DFT results

PET-MAD-S 1.6 (machine-learned potential) predicts that LuScN<sub>2</sub> [R3m] has a formation energy from the elements of -2.2 eV atom⁻¹.
r2SCAN meta-GGA predicts that Ba3Ca2Bi2O2 [P-4m2] (remark: without LO-TO splitting) has an ω<sub>max</sub>(Γ) of 368 cm-1.
PET-OMat-S (machine-learned potential) gives InGa<sub>5</sub>P<sub>6</sub> [R3] an atomic volume of 22 Å3/atom.
DFT (PBEsol) gives MgPt<sub>5</sub> [Cmmm] a Debye temperature Θ<sub>D</sub> from the average sound velocity of 306.4 K.
r2SCAN meta-GGA predicts that Ge<sub>7</sub>Si [Cm] (+2.25% shear strain between [100] and [010]) has a mean distance to the closest neighbouring atom of 2.426 Å, a distance from germanium to the closest atom in its first coordination shell of 2.403 Å and a longest Ge–neighbour distance in the first coordination sphere of 2.465 Å.
DFT (PBEsol) gives RhAl<sub>3</sub>S<sub>6</sub> [R-3] (+1.6% uniaxial strain along [0001], other dimensions held) a lowest q = 0 optical phonon frequency ν<sub>opt</sub> (minus sign if imaginary) of 143.4 cm-1.
OFR2 gives Mg2Zn3Se3TeS [Cm] (remark: doubtful: it includes the strain energy of another functional's geometry) a formation energy from the elements of -0.9 eV atom⁻¹.
vdW-DF2 predicts that Ba2LuAsO6 [Fm-3m] (remark: without LO-TO splitting) has an ω<sub>max</sub>(Γ) of 645 cm-1.